Computed values

## β-silicon nitride (P6$_{3}$/m, hexagonal), Si-site Os, charge -1, spin 1/2, about Cs symmetry, nucleus: N with 2 Si at 1.66 to 1.68 Å and 1 Os at 2.01 Å, 2.01 Å from the atom with the most spin, mean of 2 alike
DFT-HSE06 results
integrated p spin density inside the atomic PAW sphere: 0.027 electrons

## surface formed by adsorbing HBr on bare Cu$_{2}$O(111) at an areal density of 0.8 nm⁻², reaction HBr(g) → HBr(surface, split or whole), cell area 1.24 nm²
HSE06//r²SCAN+rVV10 results
remark: not checked against measurements; a rebuilt layer, which a real surface needn't reach
cumulative average reaction energy up to this coverage, starting from zero: -1.70 eV